Simulation summary

clean (100) surface of silicon with p(2×2) ordering of buckled dimers, B atom (bonded to 3 C, and to Si of the surface) of intact adsorbed BMe3, θ = 0.85 nm⁻²
functional: r2SCAN+rVV10
remark: at best metastable, as a reacted form is lower
B-C bond length (min): 1.61 Å
longest B-C bond distance: 1.63 Å
length of the B-Si bond to the substrate: 2.15 Å
perpendicular height above the outermost heavy atom of the adsorbate-free substrate: 1.8 Å